Within r2SCAN meta-GGA, YNbSn (P4/nmm) is found to have a lattice constant a of 4.221 Å and a lattice constant c of 8.090 Å.

Ti$_4$NiAl$_7$ (Immm) was studied in MACE-MPA-0 (machine-learned potential) (remark: without LO-TO splitting), where its highest zone-center phonon frequency equals 333 cm-1.

Within LAK, V$_2$MoSi$_2$ (P4/mbm) is found to have a density of states within about 0.4 eV of the Fermi level of 0.702 states/eV per atom.

Within r2SCAN+rVV10, a (010)-oriented MgNiSi surface (Pnma) (5.9 Å film) is found to have a work function of 4.33 eV.

Within DFT (PBEsol), a (100)-oriented YNbSi surface (P4/nmm) (13.9 Å film) is found to have a work function of 3.67 eV.

Within r2SCAN meta-GGA, Sc$_6$AsS$_5$ (C2/m) is found to have a volume of 18.2 Å³/atom.

K$_2$MoOF$_5$ (I4mm) was studied in HSE06 hybrid DFT, where its largest spin moment on one atom equals 0.905 μB.

a (110)-oriented Ba$_4$SrZn$_5$ surface (P4/mmm) (5.6 Å film) was studied in HSE12s, where its theoretical band gap equals 0.00 eV.